DFT results

α-aluminum(III) oxide (R-3c), point defect Sc_Al, charge -1, 1 unpaired electron
functional: DFT-PBEsol
distance from Sc to O (the 3 nearest O): 2.02 Å
distance from Sc to O (the 4th to 6th nearest O): 2.19 Å